formula	symmetry	system	theory	remark	work function [eV]
ordered ZnW0.5Mo0.5N2(11-20) slab	P-6m2, #187	t_film = 4.3 Å	rev-vdW-DF2	-	4.4
NiAu2	-	(001) film, about 13 Å thick, with Ag for the outermost Au	r²SCAN	doubtful	4.1
Cd1 Pd1	-	thin film exposing the (110) face, ~11 Å thick, outermost Cd replaced by Ag	r²SCAN	-	4.7
Fe1 Hf2 In1(110) slab	P4/mmm, #123	t_film = 6.4 Å	HISS	-	4.3
N1 Ti1 V1(100) slab	P4/nmm, #129	t_film = 4.5 Å	BEEF-vdW	-	3.6
Ru1 Ta1	-	thin film exposing the (010) face, thickness t ≈ 10 Å	optB86b-vdW+SOC	-	4.4
Al2 La1 Pd5(100) slab	I4/mmm, #139	t_film = 6.2 Å	GGA-PBEsol	-	4.0
Ag2 Al2 Cu1(010) slab	Imm2, #44	t_film = 7.5 Å	LDA	-	4.5
Mn3 Rh1 Te8	R-3m, #166	atomically thin sheet, 2-layer-thick film	rVV10	-	4.9
TaVB4	P6/mmm	(11-20) surface, 6.1 Å film	r²SCAN+D3(BJ)-ATM+SOC	-	5.1
Ba1 Ge1 Pd1 Si2(100) slab	I4mm, #107	t_film = 4.4 Å	rev-vdW-DF2	-	3.8
Bi4 Sc5 Sn1(110) slab	I4/m, #87	t_film = 6.6 Å	HSE	-	4.5